First-principles data

| Formula | Space group | Case | Theory | Remark | Result | observed |
|---|---|---|---|---|---|---|
| BaAgN | C2/c | - | PET-OMat-S (machine-learned potential) | without LO-TO splitting | maximum zone-center phonon frequency (no LO-TO splitting) 613 cm^-1 | - |
| Ti3WS7Te | Pm, monoclinic | - | r²SCAN+rVV10 | - | mass density 4.674 g/cm^3; average distance from each atom to its closest neighbor 2.447 angstrom; lattice parameter a 5.809 angstrom; lattice parameter b 3.331 angstrom; unit cell dimension c 12.48 angstrom; conventional-cell β 90.38 degrees | - |
| Pt6NiRu | I4/mmm, tetragonal | - | DFT (PBEsol) | - | volume 14.3 Å³/atom | - |
| InFe4Ti | F-43m, cubic | +2.4% (111) biaxial strain | DFT (PBEsol) | doubtful | strain energy per atom 14.37 meV per atom; average in-plane normal stress (+ tensile, − compressive) 7.289 GPa | - |
| famatinite Cu3SbS4 | I-42m | +1% uniaxial strain along [001] | DFT (PBEsol) | - | density of states within about 0.2 eV of the Fermi energy 0.253 states/eV per atom; strain energy per atom 0.258 meV per atom; σ (uniaxial, tension positive) 0.477 GPa | - |
| WIr2 | C2/m | on the lattice of WCo2 | vdW-DF-C09 | - | calculated bandgap energy 0.00 eV | - |
| Rh2Mo2WNb | Imm2, orthorhombic | - | r2SCAN meta-GGA | - | volume 15.7 Å³/atom | - |
| InAl4NSb4 | R3m | - | r2SCAN meta-GGA | - | formation energy -0.07 eV/atom | - |
| RaAs2O6 | P-31m, trigonal | - | HSE06 hybrid DFT | - | mass density 6.233 g/cm^3; average distance from each atom to its closest neighbor 1.940 angstrom; lattice parameter a 4.905 angstrom; unit cell dimension c 6.032 angstrom; mean distance between the arsenic site and the 6 closest atoms 1.838 angstrom | - |
| CdCu2SiTe4 | Ama2, orthorhombic | - | B3PW91 | - | E_onset (α = 10 μm⁻¹) 2.180 eV; R(589 nm) 32.19 %; RI at 589 nm 3.576; extinction coefficient at 589 nm 0.391; RI at 193 nm 2.290; extinction coefficient at 193 nm 2.207 | - |
| chromium monosilicide | P2_12_12_1, orthorhombic | - | r2SCAN meta-GGA | - | mass density 5.616 g/cm^3; average distance from each atom to its closest neighbor 2.284 angstrom; lattice parameter a 4.558 angstrom; lattice parameter b 4.558 angstrom; unit cell dimension c 4.559 angstrom; mean distance between the silicon site and the 13 closest atoms 2.616 angstrom | CrSi (P213): density 5.43 g/cm³ (pycnometry) |
| Fe2Hf | Fd-3m, cubic | ↑↑↓↓ spin order | DFT-LDA | - | density of states within about 0.2 eV of the Fermi energy 1.492 states/eV per atom; largest single-site spin moment (m_max) 0.504 Bohr magnetons; energy difference E − E(ferromagnetic start) 52.30 meV per Fe atom | - |
| Rh2MoTa | P4/mmm, tetragonal | - | TASK | - | density of states within about 0.4 eV of the Fermi energy 0.649 states/eV per atom | - |
| NiCo4Ti | F-43m, cubic | - | mBEEF | doubtful | net magnetic moment μ 0.99 Bohr magnetons per atom | - |
| MgGeS3 | Pnma, orthorhombic | - | DFT (PBEsol) | - | harmonic average of the effective mass of holes over crystal directions 0.323 m₀; median photon energy of the optical transitions 2.501 eV | - |
| GaCrBr2F | P4/mmm, tetragonal | spin-restricted | WC | - | calculated bandgap energy 0.00 eV | - |